Q: What does rev-vdW-DF2 give for the transition state for diffusion of P into the Si/Ti-terminated C54-TiSi2(131) surface (axes a < b < c, 1.4 P atoms/nm², between its most stable site on the surface and that up to 2.15 Å deep) (remark: the saddle leads to a state with a displaced host atom)?
A: The vibrational frequency of P in the fixed host (lower of two modes across the path) is 224 cm⁻¹ and the vibrational frequency of P in the fixed host (higher of two modes across the path) is 410 cm⁻¹.